First-principles data

- La3S4 contact to H-terminated diamond(001): r2SCAN with HSE06 band edges (remark: this method failed its lab check) electron barrier 4.87 eV, hole barrier 0.42 eV
- film of Co(0001) on BaO-terminated BaSnO3(001): r2SCAN+rVV10 with HSE06 band edges (remark: the interface didn't stay intact) electron barrier -0.77 eV